Simulation summary

| formula | system | theory | remark | ΔE vs. bulk α phase (R3̄c) + free H₂O at 0 K [meV per cation] |
|---|---|---|---|---|
| freestanding (0001)-oriented α-Al₂O₃ (corundum structure, R3̄c) film 8 cation layers thick | indexed on a 4.8 × 4.8 × 13.0 Å cell, with 2 H2O taken up on each face per 20 Å² cell | r2SCAN+rVV10 | not checked against measurements | -35.9 |